Calculated properties

[r2SCAN+U] NiAl2TiO6 (R3): compression modulus = 232 GPa
[DFT-r2SCAN] Li₂Sc₆Sb₃Te₆ (#12): compression modulus = 38 GPa
[r2SCAN+U] CuTiO3 (P-1): compression modulus = 127 GPa
[DFT-r2SCAN] RbCuS₂ (#63): compression modulus = 19 GPa
[DFT-r2SCAN] Ca3MoRe4O20 (Cc): compression modulus = 39 GPa
[DFT-r2SCAN] Au₂MoO₄ (#125): compression modulus = 64 GPa
[DFT-r2SCAN] Zr₆Pb₃C₄ (#187): compression modulus = 112 GPa
[DFT-r2SCAN] Na₃AgGeNb₂TeO₁₂ (#5): compression modulus = 110 GPa